Simulation summary

Formula  Theory  Remark  Ea relative to separately adsorbed reactants [eV]
the reaction CH2CHCH2* + O* → CH2CHCH* + OH* on Mo(110)  r2SCAN+rVV10//rev-vdW-DF2  the same calculation in rev-vdW-DF2 missed its lab check  1.41
surface reaction H₂_ads + O_ads → OH_ads + H_ads on Ru(0001)  optB88-vdW//rev-vdW-DF2  the same calculation in rev-vdW-DF2 missed its lab check  1.12